Rb4Sr2ZrNbO7N (space group P1) was studied in r2SCAN+rVV10, where its formation enthalpy equals -2.43 eV/atom.
MgCdGe2N4 (space group P2_1) was studied in HSE06+D3, where its formation enthalpy equals -0.41 eV/atom.
Within DFT-r2SCAN, SnV2O6 (space group P-31m) is found to have a formation enthalpy of -2.33 eV/atom.
Ti3Si2 (space group P6_3mc) was studied in DFT-r2SCAN, where its formation enthalpy equals -0.78 eV/atom.
Within DFT-r2SCAN, RbCu2VSeS3 (space group Ama2) is found to have a formation enthalpy of -0.95 eV/atom.
Cs3Li2MgPSeS (space group Pmn2_1) was studied in rev-vdW-DF2, where its formation enthalpy equals -1.06 eV/atom.
Pt3Cu4 (space group R-3m) was studied in DFT-r2SCAN, where its formation enthalpy equals -0.10 eV/atom.
Li13AlSi2Te4 (space group P-4m2) was studied in r2SCAN+rVV10, where its formation enthalpy equals -0.80 eV/atom.
Within r2SCAN+rVV10, YInTe2 (space group R-3m) is found to have a formation enthalpy of -1.14 eV/atom.
Within DFT-r2SCAN, Be2Sn3Se3S3Cl4 (space group P-1) is found to have a formation enthalpy of -0.91 eV/atom.
Within DFT-r2SCAN, Co2CuTe (space group P4mm) is found to have a formation enthalpy of 0.07 eV/atom.
CsLaIr4Ge4 (space group P4/nmm) was studied in DFT-r2SCAN, where its formation enthalpy equals -0.60 eV/atom.
Pd2CuAg (space group P4/mmm) was studied in r2SCAN+rVV10, where its formation enthalpy equals -0.08 eV/atom.
CaTc2O8 (space group P-3m1) was studied in DFT-r2SCAN, where its formation enthalpy equals -1.94 eV/atom.
Within DFT-r2SCAN, Sr2Pt2Al (space group Fdd2) is found to have a formation enthalpy of -0.95 eV/atom.
Cs2Na2SnSi11As8P4 (space group Pm) was studied in DFT-r2SCAN, where its formation enthalpy equals -0.30 eV/atom.
Within r2SCAN+rVV10, NaCaSn3GeAs4 (space group R-3m) is found to have a formation enthalpy of -0.44 eV/atom.
Within DFT-r2SCAN, YThBe2Si2 (space group P-3m1) is found to have a formation enthalpy of -0.69 eV/atom.
RuIrZn6 (space group P-3m1) was studied in DFT-r2SCAN, where its formation enthalpy equals -0.18 eV/atom.
Within DFT-r2SCAN, MgSi2O5 (space group Cmme) is found to have a formation enthalpy of -3.01 eV/atom.
Rh2GaAs (space group P2_1) was studied in r2SCAN+rVV10, where its formation enthalpy equals -0.54 eV/atom.
CsScPt3 (space group P-3m1) was studied in r2SCAN+rVV10, where its formation enthalpy equals -0.62 eV/atom.
TiV2Tc3 (space group Cmmm) was studied in DFT-r2SCAN, where its formation enthalpy equals -0.49 eV/atom.
Mg8MoSn7Sb15Te (space group P1) was studied in r2SCANh, where its formation enthalpy equals -0.17 eV/atom.